1. NH₂/NH-terminated amorphous Si₃N₄ (4.3 NH₂/nm², 4.3 NH/nm²), reaction N-H* + Hf(NMe2)4 → N-Hf(NMe2)3* + HNMe2 (Hf(NMe2)4 = tetrakis(dimethylamido)hafnium) at a full inhibitor layer of butanoic acid (bound by nPrCOOH + NH2* → C4H7O2* + NH3; 4.3 per nm²), less one molecule per cell,, 1.16 nm² cell, gas at 10 Pa: transition-state theory on rev-vdW-DF2//r²SCAN+rVV10 (remark: not checked against measurements; an unconfirmed saddle; its edge-sharing tetrahedra may be unusually reactive; one patch of a glass that a learned potential made; the slab has a lower form; with estimated vibrations) Arrhenius activation energy of the surface reaction starting from the adsorbed state at 250 °C 2.15 eV, log10 of the rate constant from the adsorbed state in s⁻¹ at 250 °C -12.1, log10 of the reaction probability at 250 °C -26.0
2. W (110), bare, reaction Hf(NEtMe)4 → C12H31HfN4* + H* (by C-H scission; Hf(NEtMe)4 = tetrakis(ethylmethylamido)hafnium) at a full inhibitor layer of aniline (bound by aniline → C6H6N* + ½ H2; 2.0 per nm²), less one molecule per cell,, 1.48 nm² cell, gas at 10 Pa: transition-state theory on rev-vdW-DF2//r²SCAN+rVV10 (remark: not checked against measurements; an unconfirmed saddle; with estimated vibrations) Arrhenius activation energy of the surface reaction starting from the adsorbed state at 250 °C 0.29 eV, log10 of the rate constant from the adsorbed state in s⁻¹ at 250 °C 10.3, common logarithm of the rate coefficient for the reverse process (per second) at 250 °C 4.0, log10 of the reaction probability at 250 °C 0.0
3. methylated amorphous SiO₂ as a model for SiOCH, with 2.8 Si–CH₃ nm⁻² and 1.4 OH nm⁻², reaction OH* + MeSH → SMe* + H2O (MeSH = methanethiol), 1.45 nm² cell, gas at 10 Pa: transition-state theory on ωB97M-V//r²SCAN+rVV10 (remark: r2SCAN+rVV10 missed its lab check on sticking probabilities; one patch of a glass that a learned potential made; the slab may have a lower form; with estimated vibrations) Arrhenius activation energy of the surface reaction starting from the adsorbed state at 250 °C 1.69 eV, log10 of the rate constant from the adsorbed state in s⁻¹ at 250 °C -5.1, common logarithm of the rate coefficient for the reverse process (per second) at 250 °C 3.2, log10 of the reaction probability at 250 °C -16.5
4. amorphous HfO₂ surface bearing 6.7 OH groups per nm², reaction [C5H7O2]* + HfCp(NMe2)3 → NMe2* + [C5H7O2]Hf(C5H5)(NMe2)2* (HfCp(NMe2)3 = (cyclopentadienyl)tris(dimethylamido)hafnium) at a full inhibitor layer of acetylacetone (enol) (bound by Hacac + OH* → C5H7O2* + H2O; 3.3 per nm²), 1.19 nm² cell, gas at 10 Pa: transition-state theory on ωB97M-V//r²SCAN+rVV10 (remark: not checked against measurements; a higher saddle may lie on the way; from a constrained structure, not a true saddle; one patch of a glass that a learned potential made; with estimated vibrations) Arrhenius activation energy of the surface reaction starting from the adsorbed state at 250 °C 2.08 eV, log10 of the rate constant from the adsorbed state in s⁻¹ at 250 °C -11.9, common logarithm of the rate coefficient for the reverse process (per second) at 250 °C 3.4, log10 of forward reaction events per site per second at 250 °C, disregarding the reverse reaction -19.6
5. clean TiN (100) facet, reaction [C6H6N]* + Ru(PhEt)(Et-chd) → [C6H6N]Ru(PhEt)* + Et-chd (Ru(PhEt)(Et-chd) = (1-ethyl-1,4-cyclohexadiene)(ethylbenzene)ruthenium) at a full inhibitor layer of aniline (bound by aniline → C6H6N* + ½ H2; 4.5 per nm²), less one molecule per cell,, 1.78 nm² cell, gas at 10 Pa: transition-state theory on rev-vdW-DF2//r²SCAN+rVV10 (remark: not checked against measurements; from a constrained structure, not a true saddle; its electronic state is in doubt; with estimated vibrations) Arrhenius activation energy of the surface reaction starting from the adsorbed state at 250 °C 2.58 eV, log10 of the rate constant from the adsorbed state in s⁻¹ at 250 °C -10.9
6. Cu (111), bare, reaction CH3O3S* + H2 → MeSO3H + H* at a full inhibitor layer of methanesulfonic acid (bound by MeSO3H → CH3SO3* + ½ H2; 5.4 per nm²), 1.48 nm² cell, gas at 10 Pa: transition-state theory on rev-vdW-DF2//r²SCAN+rVV10 (remark: r2SCAN+rVV10 missed its lab check on layers' densities and losses) Arrhenius activation energy of the surface reaction starting from the adsorbed state at 250 °C 0.44 eV, log10 of the rate constant from the adsorbed state in s⁻¹ at 250 °C 8.2, common logarithm of the rate coefficient for the reverse process (per second) at 250 °C 4.7, Arrhenius-form activation energy for release of the gaseous product from the surface at 250 °C 0.70 eV, log10 of the desorption rate constant of the gaseous product in s⁻¹ at 250 °C 12.0, log10 of the reaction probability at 250 °C -9.2
7. Ru (0001), bare, reaction RuCpEt(CO)2 → Ru(C5H5)Et(CO)* + CO* (RuCpEt(CO)2 = dicarbonyl(cyclopentadienyl)(ethyl)ruthenium) at a full inhibitor layer of (dimethylamino)trimethylsilane (bound by SiMe3(NMe2) → SiC5H14N* + ½ H2; 1.9 per nm²), 1.57 nm² cell, gas at 10 Pa: transition-state theory on r²SCAN+rVV10 (remark: not checked against measurements; from a constrained structure, not a true saddle; the inhibitors move aside, over an unknown barrier; the top may be a constrained point on the way into the layer; with estimated vibrations) Arrhenius activation energy of the surface reaction starting from the adsorbed state at 250 °C 0.49 eV, log₁₀ of the Arrhenius prefactor for the surface reaction starting from the adsorbed state, in s⁻¹, at 250 °C 12.1, log10 of the rate constant from the adsorbed state in s⁻¹ at 250 °C 7.3, common logarithm of the rate coefficient for the reverse process (per second) at 250 °C -10.2, log10 of the reaction probability at 250 °C -6.1
8. amorphous Al₂O₃ surface bearing 7.2 OH groups per nm², reaction OH* + AcOH → OAc* + H2O (AcOH = acetic acid), 1.11 nm² cell, gas at 10 Pa: transition-state theory on r²SCAN+rVV10 (remark: this method missed its lab check on sticking probabilities; includes a surface proton's move; one patch of a glass that a learned potential made; the slab has a lower form; with estimated vibrations) Arrhenius activation energy of the surface reaction starting from the adsorbed state at 250 °C 0.64 eV, log₁₀ of the Arrhenius prefactor for the surface reaction starting from the adsorbed state, in s⁻¹, at 250 °C 13.4, log10 of the rate constant from the adsorbed state in s⁻¹ at 250 °C 7.3